Simulation summary

amorphous GaZnO_x (Ga/Zn = 5/1), Ga atom (neighbours O at 1.89, 1.89, 1.91 and 1.93 Å; nearest metal Ga at 3.03 Å; 4.75 Å from the defect) at an O vacancy (charge +1; the missing O was bonded to 2 Ga and 1 Zn; nearest metals Ga at 1.7 Å, Ga at 2.5 Å, Zn at 2.8 Å, Ga at 3.4 Å and Ga at 3.6 Å) | HSE06 on r2SCAN geometries (remark: a learned potential made the glass; it may ionize in a larger cell; this form is never the stable one in HSE06) | atomic s spin population ρs in the PAW sphere 0.037 electrons | p contribution to the atom's net spin in its projector augmented-wave (PAW) sphere 0.031 electrons | on-site d spin population (PAW sphere) 0.013 electrons
β-Ga2O3 (C2/m), Fe on Ga's site, octahedral Ga site, charge +2, 3 unpaired electrons, no free-carrier scattering, 1e20 defects/cm³, averaged over directions | HSE06 (partly with r2SCAN force constants) + T-matrix and Boltzmann transport (remark: the same calculation in r2SCAN missed its lab check on dopants that give free carriers; leaves out scattering by the defect's spin or reorientation; the change in the bonds probably reaches beyond the atoms calculated) | lattice thermal conductivity κL at 300 K in the mass-only approximation for defect scattering 16.2 W/(m·K)
bare TiN(100) against amorphous SiO2 terminated by 4.1 OH per nm², initial uptake of (2,4-dimethylpentadienyl)(ethylcyclopentadienyl)ruthenium after the inhibitor pyridine (100 Pa; a full layer wherever it stays), gas-phase precursor at a pressure of 10 Pa | transition-state theory on optB88-vdW//r2SCAN+rVV10 (no better than guessing on published processes) (remark: r2SCAN+rVV10 missed its lab check on sticking probabilities; first steps on ideal surfaces, not a film's selectivity; one patch of a glass that a learned potential made; the slab has a lower form; this approach missed its lab check on selectivity; uptake on SiO2 is rough; uptake on TiN(100) may be too low) | log10 of the uptake rate on TiN(100) over that on SiO2 at 250 °C -64.8 | log10 of the uptake rate on TiN(100) over that on SiO2 at 350 °C -55.4
amorphous In-Ga-Zn oxide (In:Ga:Zn = 2:1:1), In atom (bonded to 5 O; 3.15 Å from the defect) at interstitial H (charge -1; as H on metal; nearest metals Ga at 1.5 Å, In at 2.3 Å, In at 2.9 Å, In at 3.1 Å and In at 3.3 Å) | HSE06 on r2SCAN geometries (remark: such values missed their lab check, which had only other elements; a learned potential made the glass; usually not the lowest form at this charge; includes a lasting rearrangement of the glass) | QCC C_Q for In-115 -381 MHz
the gas-phase dissociative ionization e⁻ + Se(SH)2 → Se(SH) + SH⁺ + 2 e⁻ | B2GP-PLYP-D3(BJ)//ωB97X-D3(BJ) (remark: not checked against measurements) | 0 K thermochemical limit for the reaction 12.38 eV
CH3CHCH on the Si-terminated (111) surface of NiSi2 | RPBE//rev-vdW-DF2 (remark: the same calculation in rev-vdW-DF2 missed its lab check) | formation energy w.r.t. CH4(g) + H2(g) 3.01 eV
CoSi2 (#225), freestanding [110]-oriented nanowire, 1.63 nm in diameter,, modeled as a periodic Co21Si42 cell of 63 atoms | r2SCAN meta-GGA (remark: this method missed its lab check on elements' work functions) | work function 4.90 eV
bare TiN(100), ordered monolayer of the thiol C8H18S (R-SH → RS* + ½ H2, R = octyl), 3.74 molecules per nm², 1 per cell | rev-vdW-DF2 (remark: this kind of calculation missed its lab check; such tilts were far too large) | inclination of the molecular tails to the surface normal 47 deg
rock salt Al0.67Sc0.33N with In on 16.7% of the cation sites, stress-free, one quasi-random Al24Sc16In8N48 cell | r2SCAN+rVV10 (remark: the same calculation in HSE06 missed its lab check) | computed band gap (counting any defect levels) 2.05 eV
a-Si3N4 with 4.3 NH2/nm² and 4.3 NH/nm², dimethylbis(methylcyclopentadienyl)hafnium adsorbed on a full inhibitor layer of acetic acid (bound by AcOH + NH2* → C2H3O2* + NH3; 4.3 per nm²), less one molecule per cell,, 1.16 nm² surface unit cell, gas-phase pressure of 10 Pa | transition-state theory on r2SCAN+rVV10 (remark: not checked against measurements; crowded by its periodic images; one patch of a glass that a learned potential made; the slab has a lower form; with estimated vibrations) | base-10 logarithm of the equilibrium fractional coverage of the intact adsorbate at 250 °C, without reactions -6.0
a-SiO2 (4.1 OH/nm²), reaction O-H* + HfCl4 → O-HfCl3* + HCl at a full inhibitor layer of butyltrihydroxysilane (bound by Si(nBu)(OH)3 + H* → SiC4H11O2* + H2O; 2.8 per nm²), 1.45 nm² surface unit cell, gas-phase pressure of 10 Pa | transition-state theory on optB88-vdW//r2SCAN+rVV10 (remark: not checked against measurements; one patch of a glass that a learned potential made; the slab has a lower form; with estimated vibrations) | log10 of the site-normalised net rate (s⁻¹) at 150 °C, parallel reactions not considered -1.9 | log10 of the site-normalised net rate (s⁻¹) at 250 °C, parallel reactions not considered 0.8 | log10 of the site-normalised net rate (s⁻¹) at 350 °C, parallel reactions not considered 2.3
InGaZnO4 (amorphous, low density, 5.24 g/cm³), Ga atom (bonded to 4 O and 1 H; to 4 O without the defect; 1.79 Å from the defect) at interstitial H (charge -1; as H on metal; nearest metals Ga at 1.6 Å, Ga at 1.8 Å, Ga at 2.6 Å, Zn at 2.7 Å and Zn at 3.4 Å) | HSE06 on r2SCAN geometries (remark: such values missed their lab check; a learned potential made the glass; usually not the lowest form at this charge) | gallium-71 quadrupolar coupling C_Q 11.9 MHz
gaseous Mo(MeCp)(NO), name: (methylcyclopentadienyl)(nitrosyl)molybdenum | r2SCAN-D4//ωB97X-D3(BJ) (remark: not checked against measurements; a ground state's spin is unsure) | vertical IP 6.45 eV | adiabatic ionisation energy 6.24 eV | vertical electron affinity 1.08 eV | AEA 1.28 eV
gas-phase dissociation GeCl3(NHMe) → GeCl2(NHMe) + Cl | PBE0-D3(BJ)//ωB97X-D3(BJ) (remark: not checked against measurements) | ΔE_diss(0 K) 3.75 eV
BP (#216), Mg_B at the (111) CTB, rotation twin, q = -1, ΔE = E(defect at twin) − E(defect in bulk on the polar fault's lower-energy side) | r2SCAN (VASP) (remark: not checked against measurements; uncertain by about 0.005 eV from the potential step across the fault) | site energy at 1.0 Å from the fault center toward the anion face (hexagonal stacking) -0.092 eV | E_seg (cubic stacking, 1.6 Å from the fault midplane toward the cation face) -0.202 eV | relative energy of the site in a cubic-stacked layer 3.6 Å from the fault centre towards the anion-terminated face 0.121 eV | E_seg (cubic stacking, 4.3 Å from the fault midplane toward the cation face) 0.023 eV | E_seg (cubic stacking, 6.9 Å from the fault midplane toward the cation face) 0.002 eV
Cl/Cu(100) with 15.8 Cl atoms nm⁻² adsorbed on the originally clean surface, surface unit cell of 1.01 nm² | r2SCAN+rVV10 (remark: a rebuilt layer, which a real surface needn't reach) | avg. Bader partial charge prior to modification, surface Cu binding 1 added Cl 0.00 e | ⟨q_Bader⟩ after modification, surface Cu coordinated by 1 added Cl 0.17 e | dbb(Cu–Cu), mean over intact back bonds, before modification, surface Cu bonded to 1 added Cl 2.511 Å | average length of the unbroken Cu–Cu back bonds after surface modification, for surface Cu atoms with 1 added Cl attached 2.511 Å